| formula | system | theory | remark | segregation energy from the fifth atomic layer to the top atomic layer (negative if favourable) [eV] | segregation energy from the fifth to the third atomic layer (negative if favorable) [eV] |
|---|---|---|---|---|---|
| bare A face of GaAs(111) reconstructed with 2×2 periodicity | neutral Sn atom on Ga's site, slab model with a 1.66 nm² lateral cell | rev-vdW-DF2//r2SCAN+rVV10 | r2SCAN+rVV10 missed its lab check | -0.68 | -0.09 |